| Compound | Space group | Method | Remark | Result | experiment |
|---|---|---|---|---|---|
| LaCu2O4 | I41/a | SevenNet-l3i5 (machine-learned potential) | - | arithmetic mean of the Voigt and Reuss shear moduli 41.17 GPa; modulus of elasticity (Hill average) 112.5 GPa; elastic constant C11 177.3 GPa; elastic constant C12 96.57 GPa; elastic constant C13 111.6 GPa; elastic constant C33 320.7 GPa | - |
| Cs4RbAuO2Se | P4/mmm | AM05 | - | arithmetic mean of the Voigt and Reuss shear moduli 9.02 GPa; modulus of elasticity (Hill average) 23.75 GPa; elastic constant C11 38.15 GPa; elastic constant C12 9.11 GPa; elastic constant C13 12.80 GPa | - |
| PbMgSnS₃ | P3m1 | PET-OMAD-S (machine-learned potential) | - | arithmetic mean of the Voigt and Reuss shear moduli 26.26 GPa; modulus of elasticity (Hill average) 68.99 GPa; elastic constant C11 90.65 GPa; elastic constant C12 37.83 GPa; elastic constant C13 51.60 GPa; elastic constant C33 93.97 GPa | - |
| Na3SbTe4 | I-43m | SevenNet-l3i5+D3(BJ) (machine-learned potential) | - | arithmetic mean of the Voigt and Reuss shear moduli 1.24 GPa; modulus of elasticity (Hill average) 3.62 GPa; elastic constant C11 17.86 GPa; elastic constant C12 12.58 GPa; elastic constant C44 0.71 GPa; VRH Poisson's ratio 0.458 | - |
| CdH₂F₄ | Fddd | r2SCAN | - | arithmetic mean of the Voigt and Reuss shear moduli 22.98 GPa; modulus of elasticity (Hill average) 62.56 GPa; VRH Poisson's ratio 0.361; polycrystalline longitudinal sound velocity 4.903 km/s; aggregate shear-wave velocity VS 2.284 km/s | - |
| YScAl2N4 | R3m | SevenNet-l3i5 (machine-learned potential) | - | arithmetic mean of the Voigt and Reuss shear moduli 90.19 GPa; modulus of elasticity (Hill average) 234.2 GPa; elastic constant C11 308.1 GPa; elastic constant C12 141.4 GPa; elastic constant C13 100.9 GPa; elastic constant C33 447.4 GPa | - |
| sphalerite-type CdTe | - | CHGNet 0.3.0 (machine-learned potential) | - | arithmetic mean of the Voigt and Reuss shear moduli 2.33 GPa; modulus of elasticity (Hill average) 6.81 GPa; elastic constant C11 29.30 GPa; elastic constant C12 26.09 GPa; elastic constant C44 3.00 GPa; VRH Poisson's ratio 0.458 | shear modulus 14.2 GPa, Young's modulus 37 GPa (zincblende), C11 53.6 GPa (300 K), C12 36.81 GPa (zincblende, 298 K), C44 19.94 GPa (zincblende, 298 K), Poisson's ratio 0.41 (zincblende) |
| LiCd2AlTe4 | I-42m | MACE-MPA-0+D3(BJ) (machine-learned potential) | - | arithmetic mean of the Voigt and Reuss shear moduli 11.70 GPa; modulus of elasticity (Hill average) 31.46 GPa; elastic constant C11 41.84 GPa; elastic constant C12 27.55 GPa; elastic constant C13 30.73 GPa; elastic constant C33 43.03 GPa | - |
| VNi₅ | Cmmm | MEAM (force field) | doubtful: it relaxed to a cell whose proportions differ from the given one's by over 8% | arithmetic mean of the Voigt and Reuss shear moduli 115.0 GPa; modulus of elasticity (Hill average) 288.6 GPa; VRH Poisson's ratio 0.255; polycrystalline longitudinal sound velocity 6.535 km/s; aggregate shear-wave velocity VS 3.748 km/s; θD from the mean sound velocity 546.9 K | - |
| CuAg | Pmma | MACE-MPA-0 (machine-learned potential) | - | arithmetic mean of the Voigt and Reuss shear moduli 21.86 GPa; modulus of elasticity (Hill average) 61.23 GPa; VRH Poisson's ratio 0.401; polycrystalline longitudinal sound velocity 3.738 km/s; aggregate shear-wave velocity VS 1.522 km/s; θD from the mean sound velocity 207.7 K | - |
| Ni₃Au₂AgSn₂ | Amm2 | PET-OMat-S (machine-learned potential) | - | arithmetic mean of the Voigt and Reuss shear moduli 23.04 GPa; modulus of elasticity (Hill average) 64.57 GPa; VRH Poisson's ratio 0.401; polycrystalline longitudinal sound velocity 3.460 km/s; aggregate shear-wave velocity VS 1.406 km/s; θD from the mean sound velocity 186.9 K | - |
| ordered Sn₀.₅Ge₀.₅O₂ | I4₁/amd | PET-OMat-S+D3(BJ) (machine-learned potential) | - | arithmetic mean of the Voigt and Reuss shear moduli 70.88 GPa; modulus of elasticity (Hill average) 187.9 GPa; elastic constant C11 309.5 GPa; elastic constant C12 70.66 GPa; elastic constant C13 125.1 GPa; elastic constant C33 379.3 GPa | - |
| Rh₃Pd₂ | R-3m | SevenNet-l3i5 (machine-learned potential) | - | arithmetic mean of the Voigt and Reuss shear moduli 71.72 GPa; modulus of elasticity (Hill average) 192.7 GPa; elastic constant C11 339.6 GPa; elastic constant C12 161.1 GPa; elastic constant C13 128.9 GPa; elastic constant C33 329.9 GPa | - |
| Pb₃Fe₂O₄Cl₂ | I4/mmm | PET-OMat-S (machine-learned potential) | - | arithmetic mean of the Voigt and Reuss shear moduli 27.44 GPa; modulus of elasticity (Hill average) 69.65 GPa; elastic constant C11 118.8 GPa; elastic constant C12 73.07 GPa; elastic constant C13 22.38 GPa; elastic constant C33 49.94 GPa | - |
| ordered Ca₂AlGeAs₀.₅P₀.₅ | Pm | MACE-MPA-0 (machine-learned potential) | - | arithmetic mean of the Voigt and Reuss shear moduli 22.58 GPa; modulus of elasticity (Hill average) 58.22 GPa; VRH Poisson's ratio 0.289; polycrystalline longitudinal sound velocity 4.905 km/s; aggregate shear-wave velocity VS 2.671 km/s; θD from the mean sound velocity 305.7 K | - |
| Pd₄In₃Sn₃ | P-1 | PET-OMat-S (machine-learned potential) | - | arithmetic mean of the Voigt and Reuss shear moduli 22.62 GPa; modulus of elasticity (Hill average) 61.86 GPa; highest Gamma-point phonon wavenumber of the calculated cell 173.2 1/cm; total energy with respect to the P2/c-ordered phase -1.699 meV atom⁻¹; VRH Poisson's ratio 0.368; polycrystalline longitudinal sound velocity 3.500 km/s | - |